## wurtzite CdTe in P63mc, +0.8% biaxial strain in the (0001) plane
Stillinger-Weber (force field) results
lowest q = 0 optical phonon frequency ν$_{opt}$ (minus sign if imaginary): 47.56 1/cm